Formula & Case & Method & Average volume per atom [Å3/atom] \\
\hline
wurtzite BeTe & [11-20] axis strained uniaxially by -0.75% & SCAN & 22.3 \\